Calculated properties

CsBaAs (space group P4/nmm) was studied in GGA-PBEsol, where its elastic stiffness c13 equals 11.65 GPa, its elastic stiffness c33 equals 29.33 GPa, its elastic stiffness c44 equals 2.26 GPa and its Voigt-Reuss-Hill Poisson ratio ν_VRH equals 0.342.
Within GGA-PBEsol, Ba₃Zn₃AsP₂H₃ (space group R3) is found to have an elastic stiffness c13 of 31.09 GPa, an elastic stiffness c33 of 72.89 GPa, an elastic stiffness c44 of 44.94 GPa, a Voigt-Reuss-Hill Poisson ratio ν_VRH of 0.213, a longitudinal sound velocity vl (polycrystalline) of 4.472 km/s and an aggregate shear-wave velocity VS of 2.699 km/s.
Within GGA-PBEsol, Gd3As2Bi (space group P-3m1) is found to have an elastic stiffness c13 of 54.06 GPa, an elastic stiffness c33 of 106.0 GPa, an elastic stiffness c44 of 60.26 GPa, a largest on-site spin moment of 6.980 Bohr magnetons, a Voigt-Reuss-Hill Poisson ratio ν_VRH of 0.261 and a longitudinal sound velocity vl (polycrystalline) of 3.754 km/s.
MnPtCoNi5 (space group P4/mmm) was studied in GGA-PBEsol, where its elastic stiffness c13 equals 169.5 GPa, its elastic stiffness c33 equals 292.9 GPa, its elastic stiffness c44 equals 145.4 GPa, its largest on-site spin moment equals 3.110 Bohr magnetons, its Voigt-Reuss-Hill Poisson ratio ν_VRH equals 0.290 and its longitudinal sound velocity vl (polycrystalline) equals 5.640 km/s.
stannite-type Ag₂ZnGeS₄ was studied in GGA-PBEsol, where its elastic stiffness c13 equals 62.78 GPa, its elastic stiffness c33 equals 101.9 GPa, its elastic stiffness c44 equals 29.25 GPa, its Voigt-Reuss-Hill Poisson ratio ν_VRH equals 0.359, its longitudinal sound velocity vl (polycrystalline) equals 4.549 km/s and its aggregate shear-wave velocity VS equals 2.133 km/s.
Within r²SCAN, Sc₂SbTe (space group P4/mmm) is found to have an elastic stiffness c13 of 22.06 GPa, an elastic stiffness c33 of 166.9 GPa, an elastic stiffness c44 of 28.77 GPa, a Voigt-Reuss-Hill Poisson ratio ν_VRH of 0.252, a longitudinal sound velocity vl (polycrystalline) of 4.747 km/s and an aggregate shear-wave velocity VS of 2.735 km/s.
Within GGA-PBEsol, K₂PbF₂Cl₂ (space group I4/mmm) is found to have an elastic stiffness c13 of 10.70 GPa, an elastic stiffness c33 of 35.29 GPa, an elastic stiffness c44 of 5.85 GPa, a Voigt-Reuss-Hill Poisson ratio ν_VRH of 0.312, a longitudinal sound velocity vl (polycrystalline) of 3.380 km/s and an aggregate shear-wave velocity VS of 1.767 km/s.
VCrW (space group I4mm) was studied in HSE, where its elastic stiffness c13 equals 168.1 GPa, its elastic stiffness c33 equals 480.7 GPa, its elastic stiffness c44 equals 97.95 GPa, its Voigt-Reuss-Hill Poisson ratio ν_VRH equals 0.310, its longitudinal sound velocity vl (polycrystalline) equals 6.046 km/s and its aggregate shear-wave velocity VS equals 3.175 km/s.
CuAg (space group I4₁/amd) was studied in GGA-PBEsol, where its elastic stiffness c13 equals 121.7 GPa, its elastic stiffness c33 equals 176.4 GPa, its elastic stiffness c44 equals 53.82 GPa, its orientationally averaged unscreened plasma frequency equals 9.056 eV, its ωp (basal plane) equals 9.046 eV and its Drude ħω_p (c-axis component) equals 9.076 eV.
Within GGA-PBEsol, SrIrZn (space group P-6m2) is found to have an elastic stiffness c13 of 41.31 GPa, an elastic stiffness c33 of 78.72 GPa, an elastic stiffness c44 of 29.28 GPa, an orientationally averaged unscreened plasma frequency of 4.316 eV, an ωp (basal plane) of 4.945 eV and a Drude ħω_p (c-axis component) of 2.640 eV.
Within r²SCAN, CdAlAsTe (space group R3m) is found to have an elastic stiffness c13 of 33.15 GPa, an elastic stiffness c33 of 113.6 GPa, an elastic stiffness c44 of 21.76 GPa, a Voigt-Reuss-Hill Poisson ratio ν_VRH of 0.296, a longitudinal sound velocity vl (polycrystalline) of 4.206 km/s and an aggregate shear-wave velocity VS of 2.263 km/s.
ZrTaC (space group R3m) was studied in GGA-PBEsol, where its elastic stiffness c13 equals 116.0 GPa, its elastic stiffness c33 equals 309.2 GPa, its elastic stiffness c44 equals 22.67 GPa, its orientationally averaged unscreened plasma frequency equals 4.683 eV, its ωp (basal plane) equals 4.399 eV and its Drude ħω_p (c-axis component) equals 5.204 eV.